crystal; symmetry; case; observed; theory; remark; result
S; C2/m; at 4.5 GPa; S (orthorhombic, Fddd) at ambient pressure: density 2.1 g/cm³; GGA-PBEsol; -; "density ρ 3.357 g/cm^3; avg. NN distance rNN 2.366 Å; shortest interatomic distance involving S 2.347 Å"
CuGaSTe; R3m; -; -; PET-MAD-S 1.6+D3(BJ) (machine-learned potential); -; ΔEf -0.47 eV per atom
ordered In1.5Al0.5O3; R3, No. 146; -; -; GGA-PBEsol; doubtful: it includes the strain energy of another functional's geometry; ΔEf -1.98 eV per atom
Fe3NiP4; Pm, No. 6; -; -; GGA-PBEsol; -; "distance from nickel to the closest atom in its first coordination shell 2.213 Å; longest Ni–X distance (X = first-shell neighbor) 2.746 Å"
LuGa3O6; Cm; -1.2% biaxial strain in the (010) plane; -; SevenNet-0 (machine-learned potential); -; "elastic strain energy 2.860 meV atom⁻¹; mean in-plane stress σ∥ (positive = tensile) -3.191 GPa"
CsScHf2O6; Amm2; -; -; MACE-MPA-0+D3(BJ) (machine-learned potential); -; "Hill-averaged shear modulus GH 61.36 GPa; E_VRH 160.0 GPa; isotropic Poisson ratio (VRH) 0.303; isotropic aggregate VP 5.452 km/s; transverse sound velocity vt of the polycrystalline aggregate 2.896 km/s; Debye temperature ΘD from the average sound velocity 396.8 K"
Cu3Ni; I4/mmm, No. 139; -; -; r²SCAN; -; "density of states N(E) averaged over approximately EF ± 0.2 eV 0.432 states/eV per atom; average Fermi velocity 5.908 10⁵ m/s"
ScHO2; P21/m, No. 11; -; -; rev-vdW-DF2; -; atomic volume 9.0 Å³/atom
W2S3Se; -; sheet, +0.75% biaxial strain in its plane; -; GGA-PBEsol; doubtful; electron affinity 3.65 eV
SnTiS4; P2/m, No. 10; lattice parameters set to SnGeS4 values; -; PBE+D3(BJ); -; calculated electronic band gap 0.00 eV
Ba2TiTaO6; P4/mmm; -; -; GGA-PBE; -; atomic volume 13.6 Å³/atom
Ga6AlN3As4; R3m, No. 160; under biaxial strain of +2% in the (0001) plane; -; SevenNet-l3i5+D3(BJ) (machine-learned potential); -; atomic volume 18.0 Å³/atom